When the reaction N2H4(g) → N2H3* + H* (dissociative adsorption; N2H3 goes to the Al adatom and H to the N rest atom) at an adatom and the nearest rest atom (bare Al and bare N) on clean Al-adatom AlN(000-1)-(2×2) surface (lateral cell area of 1.00 nm²) is calculated with transition-state theory on r²SCAN+rVV10 (remark: this method missed its lab check on barriers), the log k (base 10, s⁻¹) referenced to the adsorbed state, T = 1100 °C is 10.8, the log k (base 10, s⁻¹) referenced to the adsorbed state, T = 1350 °C is 11.1 and the log k (base 10, s⁻¹) referenced to the adsorbed state, T = 1600 °C is 11.3.

When an In atom (bonded to 5 O; to 6 O without the defect; 3.80 Å from the defect) at interstitial H (charge -1; as H on metal; nearest metals Zn at 1.7 Å, Zn at 1.8 Å, In at 2.9 Å, Zn at 3.0 Å and Zn at 3.2 Å) in amorphous In-Zn oxide (In:Zn = 1:2) is calculated with r2SCAN meta-GGA (remark: not checked against measurements; a learned potential made the glass; usually not the lowest form at this charge; without the cell's charged background, about 0.2 eV higher per unit of positive charge; with the core hole its sign may differ), the initial-state chemical shift of the In 1s binding energy from its mean in the defect-free film is 0.17 eV and the defect-induced initial-state shift in the In 1s binding energy of the same atom is 0.02 eV.

When dissociation of adsorbed SiH3Cl into SiH2Cl* and H* on the Ni/Si-terminated (111) surface of NiSi at an EtCp precoverage of 1.9 nm⁻² (lateral cell area: 1.54 nm²) is calculated with optB88-vdW//rev-vdW-DF2 (remark: the same calculation in rev-vdW-DF2 missed its lab check on clean surfaces' barriers; no saddle, as the path falls straight to the products), the ΔE from the separately adsorbed products to the top of the proposed path is 1.43 eV and the barrier along the proposed path, relative to the gas-phase reactant is -0.32 eV.

When the band of the Zn-O stretch of O bonded to Hf and three Zn (mixed with the motion of the slab's own bonds; one mode per cell) at the reacting site after the step HfCl4 → HfCl3* + Cl* on wurtzite-phase ZnO(10-10), clean (A_cell = 1.3 nm²) is calculated with r²SCAN+rVV10 (remark: the product may have lower forms), the average bond length for the stretching mode is 2.080 Å and the Cartesian IFC between the bonded atoms in the bond direction is 1.5 eV/Å².

When N trapped at a vacancy of B in TiB2 (space group P6/mmm) (N next to 3 B, including the vacancy's formation, N taken from NH3 with release of H2, removed B referred to the pure element) is calculated with r2SCAN meta-GGA (remark: not checked against measurements), the solution energy without ZPE correction is 4.01 eV and the solution energy E_sol including zero-point energy is 3.57 eV.

When a shorted capacitor of polar (Pca21) ZrO2 (001) between W(110) electrodes (8 cation planes thick, bcc W strained to fit the film, abrupt single-domain model, polarization counted from cubic fluorite, with 1/2 O removed and 1/2 F added for each outermost cation at its top interface, polarized away from the top interface, planes counted from the interface that the polarization points away from) is calculated with r²SCAN+rVV10 (remark: not checked against measurements), the layer-projected DOS at the Fermi energy, cation layer 7 is 0.0081 per eV per cation and the layer-projected DOS at the Fermi energy, cation layer 8 is 0.20 per eV per cation.

When a Zn atom (neighbours O at 1.97, 1.99, 2.01 and 2.13 Å; nearest metal Zn at 2.85 Å; 2.23 Å from the defect) at interstitial H (charge +1; as a hydroxyl; nearest metals Zn at 2.2 Å, In at 2.6 Å, In at 2.7 Å, In at 2.7 Å and In at 2.9 Å) in amorphous In-Zn oxide (In:Zn = 1:1) is calculated with r²SCAN ΔSCF (remark: not checked against measurements; a learned potential made the glass; without the cell's charged background, about 0.2 eV higher per unit of positive charge), the Zn 2p BE shift vs. mean Zn BE of the defect-free film is 0.31 eV.

When the reaction Ge-S + HCl → Ge-Cl + H-S of one molecule with one Ge-S bond in glassy GeS2 (attack on Ge bonded to 4 S, cleaving one typical 2.27 Å bond to S that bridges 2 Ge at 82°) is calculated with transition-state theory on r²SCAN+rVV10 (remark: not checked against measurements; a learned potential made the glass; a higher saddle may lie on the way; no tunnelling or back reaction), the log10 of the pre-exponential factor in s⁻¹ at 25 °C, including the zero-point contribution is 12.3, the log10(k/s⁻¹) at 400 °C, with the molecule already next to the bond is 3.2, the decadic logarithm of the rate in s⁻¹, normalised per bond, with the dissolved molecules in equilibrium with 1 bar of gas at 400 °C is -1.2, the log10 of the pre-exponential factor in s⁻¹ at 400 °C, including the zero-point contribution is 12.4, the log10(k/s⁻¹) at 900 °C, with the molecule already next to the bond is 7.1 and the decadic logarithm of the rate in s⁻¹, normalised per bond, with the dissolved molecules in equilibrium with 1 bar of gas at 900 °C is 1.9.

We ran r²SCAN on r²SCAN+rVV10 geometries on the reaction Si-N + CH3OH → Si-OCH3 + H-N of one molecule with one Si-N bond in glassy Si2N2O (for one typical Si–N bond of length 1.75 Å, Si bound to 1 O and 3 N, departing N bound to 3 Si, Si–N–Si angles of 87° and 134° to this bond) (remark: not checked against measurements; a learned potential made the glass; other bonds change too) and found that its relative energy ΔE of the reactant complex (free gas + empty glass = 0) is -0.18 eV.

We ran r²SCAN-D4/SMD//B3LYP-D4 on OH⁻ attack on a Ti(OH)3-OTi(OH)3 cluster representing TiO2 with Ti–O bond rupture in aqueous medium (1 extra explicit H2O, etchant concentration 1 mol/L, hydrolytic mechanism) (remark: this method missed its lab check; includes the metal's uptake of water; the metal may hold too few waters; with so few waters the separated reactants lie too high, so the etchant seems too reactive; forms with a further bridge, which can be much lower, were left out) and found that its relative Gibbs energy of the pre-reactive complex (25 °C, separated reactants as zero) is -67.3 kJ mol⁻¹, its ΔG_TS relative to the free reactants for Ti–O bond scission at 25 °C is -38.7 kJ mol⁻¹ and its G(product complex) − G(separated reactants) at 25 °C is -45.2 kJ mol⁻¹.

When a single Cr adatom at an A step (with a square microfacet) of Cu(111) is calculated with transition-state theory on RPBE with r²SCAN+rVV10's prefactor (remark: the same calculation in r2SCAN+rVV10 missed its lab check on barriers), the downhill hop rate across the step edge, per path, 25 °C is 2800 s⁻¹, the downhill hop rate across the step edge, per path, 100 °C is 160000 s⁻¹, the downhill hop rate across the step edge, per path, 250 °C is 1.7e+07 s⁻¹ and the downhill hop rate across the step edge, per path, 400 °C is 2.3e+08 s⁻¹.

We ran transition-state theory on PBEsol with r²SCAN+rVV10's prefactor on Pt adatom at a close-packed Au(100) step (remark: the same calculation in r2SCAN+rVV10 missed its lab check on barriers; the adatom is metastable, as it's lower once it enters or rearranges the surface) and found that its downhill hop rate across the step edge, per path, 25 °C is 2e-14 s⁻¹, its downhill hop rate across the step edge, per path, 100 °C is 3.6e-09 s⁻¹, its downhill hop rate across the step edge, per path, 250 °C is 0.0034 s⁻¹ and its downhill hop rate across the step edge, per path, 400 °C is 6.9 s⁻¹.

When the dissociation of adsorbed SiH3Cl into adsorbed SiH2Cl and adsorbed H on the Si-terminated (011) surface of PtSi (b < a < c setting) precovered with 17.7 Pt per nm² (lateral cell area: 1.58 nm²) is calculated with RPBE//rev-vdW-DF2 (remark: an adsorbed state may be short-lived; it may split as it lands; the path may rise further; only an estimate, as no saddle converged; further bonds break past the saddle; the reactant is unbound in this method, so this means little; the top lies below the separated reactants or products), the forward activation barrier from the adsorbed reactant is -0.01 eV.

We ran r²SCAN+rVV10 on a slab of Pca2_1 Hf0.5Zr0.5O2(001) in contact on both sides with the Si face of short-circuited CoSi2(001) electrodes (8 cation planes thick, ordered alloy, fluorite-type CoSi2 strained to fit the film, abrupt single-domain model, polarization counted from cubic fluorite, with 1/2 O removed and 1/2 F added for each outermost cation at its top interface, polarized away from the top interface) (remark: not checked against measurements; the electrode is strained by up to 5.1%) and found that its zero-field out-of-plane polarisation of the structure at the film centre, referenced to the cubic fluorite phase is 57.6 μC/cm2, its mid-film electric displacement is 58.4 μC/cm2 and its out-of-plane strain at the film center relative to bulk with the same in-plane lattice parameters is -0.1 %.

We ran r²SCAN+rVV10//rev-vdW-DF2 on cyclo[CH2CH2CHCHCH] ring on Si-terminated ZrSi2(021) with lattice constants c < a < b (remark: the same calculation in rev-vdW-DF2 missed its lab check) and found that its E_f (vs. CH4(g), H2(g)) is 4.64 eV.

We ran r²SCAN+rVV10 on (Ca, Nb)-codoped w-GaN with Ca on 8.33% and Nb on 4.17% of cation sites (zero external stress, random alloy modelled by one Ga42Ca4Nb2N48 SQS) and found that its effective coordination number of nitrogen is 3.8 and its mean bond length at N sites is 1.958 Å.

When Se-substituted SnO2 (P42/mnm, 1.04% of the O sublattice, dopant concentration 5.7×10²⁰ cm⁻³) (periodic charge-neutral dopants, lattice of the undoped crystal from r2SCAN, site point group m, no spin-orbit coupling) is calculated with LAK on r²SCAN geometries (remark: not checked against measurements; another form is close in energy, and other methods may prefer it), the calculated first moment of the lowest in-gap impurity band above the VBM is 0.17 eV, the calculated lower band edge of the lowest impurity band inside the band gap above the valence-band top is 0.12 eV, the calculated top of the lowest impurity band in the gap above the valence band edge is 0.23 eV, the lowest in-gap IB filling is 100 %, the localization on Se of the lowest impurity band in the gap is 23 % and the weight on Se neighbor sites of the lowest-lying impurity band in the gap is 10 %.

When the decomposition of surface-bound RuO4 to surface-bound RuO3 and O on Ru(0001) with 5.9 coadsorbed CH3 per nm² (lateral cell area: 1.02 nm²) is calculated with optB88-vdW//rev-vdW-DF2 (remark: the same calculation in rev-vdW-DF2 missed its lab check on clean surfaces' barriers; the clean surface's value is doubtful), the ΔE_a,app (covered − clean), with gas-phase reference states is 0.59 eV.

When an additional aluminum atom in the amorphous Ta40W35Si25 matrix (starting positions at the largest voids, after relaxation, mean over sites) is calculated with r2SCAN meta-GGA (remark: this method missed its lab check; a learned potential made the glass; some hops end in hardly any well; other atoms move most in some hops; some hops don't start from their lowest state; an estimate, as the glass settled further at some sites; the glass settled further at some sites; single hops understate the barrier to diffusion), the solution energy at the easiest hop's saddle against bulk Al is 1.85 eV.

We ran binary-encounter-Bethe (BEB) theory on G0W0 levels//ωB97X-D3(BJ) on gaseous BH2(tBu) (name: (tert-butyl)borane) (remark: not checked against measurements) and found that its Maxwellian electron-impact ionization rate coefficient at T_e = 2 eV is 2.2e-16 m³/s, its Maxwellian electron-impact ionization rate coefficient at T_e = 3 eV is 2.2e-15 m³/s, its Maxwellian electron-impact ionization rate coefficient at T_e = 5 eV is 1.7e-14 m³/s and its Maxwellian electron-impact ionization rate coefficient at T_e = 10 eV is 9.7e-14 m³/s.

When Ir(acac)(CO)2 adsorbed on the (111) surface of Ir precovered by B at 23.0 per nm² (1.61 nm² cell, acac: acetylacetonate) is calculated with RPBE//rev-vdW-DF2 (remark: the same calculation in rev-vdW-DF2 missed its lab check on clean surfaces; the layer has a lower arrangement that the search missed; the search may have missed a lower arrangement of the layer), the adsorbate binding energy (negative = attractive) is -0.58 eV.

When one impact of a neutral 5 eV Cl atom on bare Mo(110) (incident along the normal, on a line that passes 0.87 Å from Mo at the top and 0.84 Å from Mo 2.1 Å below the top, slab at 0 K, at the moment of the greatest force on the projectile) is calculated with r²SCAN molecular dynamics (remark: one trajectory, not a mean), the force felt by the impacting particle is 25.8 eV/Å, the projectile–Mo nearest-neighbor distance is 1.75 Å, the instantaneous penetration depth of the projectile from the topmost host atom (negative above it) is -1.47 Å and the E_kin of the projectile is 2.76 eV.

We ran harmonic transition-state theory on optB88-vdW//rev-vdW-DF2 on H loss from cyclo[C(O)CCH2CHCHCHCHCH]* to the surface, giving cyclo[C(O)CCH2CHCHCCHCH]* + H*, on Rh(100) (remark: the same calculation in rev-vdW-DF2 missed its lab check on barriers) and found that its log10(k_f/s⁻¹) at 200 °C is 8.4, its log10(k_f/s⁻¹) at 300 °C is 9.2, its log10(k_f/s⁻¹) at 400 °C is 9.8 and its log10 k_b (s⁻¹ per site, unit coverages) at 300 °C is 6.6.

When an O vacancy with added Se near the interface of amorphous Al2O3 on amorphous InGaZnO4 (0.2 Å into the amorphous InGaZnO4 from interface 1) is calculated with r2SCAN meta-GGA (remark: one site in one model; the glass itself may hold the carrier; its depth differs with its charge; the same calculation in HSE06 missed its lab check), the ε(+2/0) − E_VBM, a-InGaZnO4 is 1.45 eV.

When layered hexagonal (held flat) AlN with Mg on 8.33% of the cation sites and Zr on 8.33% of the cation sites (clamped to the wurtzite phase's (0001) plane at +3% biaxial strain, one quasi-random Al40Mg4Zr4N48 cell) is calculated with r2SCAN meta-GGA (remark: not checked against measurements), the cell length a is 3.273 Å and the c lattice parameter is 4.350 Å.

When gaseous GaH(NEtMe) (name: (ethylmethylamido)hydridogallium) is calculated with binary-encounter-Bethe (BEB) theory on G0W0 levels//ωB97X-D3(BJ) (remark: this method missed its lab check), the maximum total electron-impact ionization cross section is 15.4 Å².

When a gain peak (mostly the O-H stretch of weakly hydrogen-bonded OH bonded to Si) in the infrared difference spectrum (after less before, reacting groups only, field normal to the surface, 20 cm-1 line width) of the step O-H* + Hf(MeCp)2Me(OMe) → O-Hf(MeCp)2Me* + MeOH on α-cristobalite SiO2(101) with a single-silanol density of 4.9 nm⁻² (A_cell = 1.6 nm²) is calculated with r²SCAN+rVV10 (remark: not checked against measurements; the product may have lower forms), the infrared intensity per cell of a single line as high as the gain peak is 15 km/mol.

When a 4-layer stack of WSi2N4 in AbBcBbA BcCaCcB CaAbAaC BcCaCcB stacking (bottom-up stacking notation, uppercase anions) is calculated with r²SCAN+rVV10 (remark: not checked against measurements), the energy of the valence band top at the Gamma point measured from the vacuum level above is -5.074 eV, the layer 1 character of the valence-band maximum (bottom layer = 1) is 90 %, the layer 2 character of the valence-band maximum (bottom layer = 1) is 10 %, the layer 3 character of the valence-band maximum (bottom layer = 1) is 0.00 %, the layer 4 character of the valence-band maximum (bottom layer = 1) is 0.00 % and the vacuum-aligned CBM at K (top-side vacuum reference) is -3.094 eV.

We ran r²SCAN with half a core hole on an O atom (neighbours Ga at 1.87 Å (which has 4 O), Ga at 1.93 Å (3 O), Zn at 2.10 Å (4 O); 2.94 Å from the defect) at an O vacancy (charge 0; the missing O was bonded to 2 Ga and 1 Zn; nearest metals Ga at 1.2 Å, Ga at 1.6 Å, Zn at 2.1 Å, Zn at 2.8 Å and Ga at 3.2 Å) in amorphous Ga-Zn-O with Ga:Zn = 1:1 (remark: such values missed their lab check; a learned potential made the glass) and found that its ΔE_onset (O K-edge XAS, relative to the same atom without the defect) is -0.54 eV and its O K-edge XAS centroid shift vs. the same atom in the defect-free structure is -0.01 eV.

We ran rev-vdW-DF2 on the band of the wag of NH2 bonded to Si (mixed with the bend of NH bonded to two Si; one mode per cell) at the reacting site after the step Ru(dmbd)(CO)3 → Ru(dmbd)(CO)2* + CO (dmbd = 2,3-dimethylbutadiene) on β-Si3N4(0001) with NH2 and NH coverages of 6.0 and 6.0 nm⁻² (A_cell = 1.5 nm²) (remark: not checked against measurements; the product may have lower forms; less sure, as it couples to atoms that were held) and found that its I_IR per cell (E ⊥ surface) is 8.2 km/mol.

When Cu substituting for Ag at an intrinsic stacking fault (ISF) on (111) in Ag (space group Fm-3m) is calculated with r²SCAN (VASP), the Bader charge of Cu at the site nearest the fault plane is 0.1 e, the distance from Cu on the site closest to the fault plane to its nearest Ag neighbor is 2.850 Å, the off-site shift Δr(Cu) at the site closest to the fault is 0.01 Å, the net atomic charge of Cu from Bader analysis, far from the fault is 0.1 e, the shortest nearest-neighbour distance d(Cu–Ag) at a site remote from the fault is 2.853 Å and the Cu off-site displacement (far from the fault plane) is 0.00 Å.

When an O atom (bonded to 3 In and 1 Zn; 3.21 Å from the defect) (the higher in coupling of 2 such) at an O vacancy with one H 2.2 Å away (charge -1; as H on metal; the missing O was bonded to 2 In and 1 Zn; the metals nearest to the vacant site are Zn at 1.7 Å, In at 2.0 Å, In at 2.4 Å, Zn at 2.9 Å and Ga at 3.5 Å) in a-InGaZnO (In:Ga:Zn = 2:1:2) is calculated with HSE06 on r²SCAN geometries (remark: such values missed their lab check; a learned potential made the glass; metals trap two of the electrons, and in HSE06 such forms are almost never as stable as charge +1), the ¹⁷O QCC (C_Q) is 2.80 MHz.